DFT results

## ordered SnS$_{0.5}$Se$_{0.25}$Te$_{0.25}$ in #6
LDA results
remark: doubtful: it includes the strain energy of another functional's geometry
formation energy per atom: -0.41 eV atom⁻¹

## ScInB$_{2}$O$_{6}$ in #155, superlattice with 2/2 periodicity
PBEsol results
formation energy per atom: -2.62 eV atom⁻¹

## cubic MgRbF$_{3}$
PBE results
formation energy per atom: -3.25 eV atom⁻¹

## HfScV$_{2}$Al$_{4}$Sb$_{4}$ in #21, superlattice with 1/1 periodicity
MACE-MPA-0 (machine-learned potential) results
formation energy per atom: -0.10 eV atom⁻¹

## ordered In$_{0.5}$Ga$_{0.5}$Se$_{0.5}$S$_{0.5}$ in #6, superlattice with 1/1 periodicity
PET-OMAD-S (machine-learned potential) results
formation energy per atom: -0.50 eV atom⁻¹

## Sb$_{2}$Te$_{3}$, 2D sheet
PBE+D3(BJ)+SOC results
remark: doubtful: it includes the strain energy of another functional's geometry
formation energy per atom: -0.03 eV atom⁻¹

## ordered In$_{0.5}$Al$_{0.5}$P$_{0.5}$Sb$_{0.5}$ in #156
PBE results
formation energy per atom: -0.15 eV atom⁻¹

## InAlO$_{3}$ in #194
SevenNet-l3i5+D3(BJ) (machine-learned potential) results
formation energy per atom: -2.35 eV atom⁻¹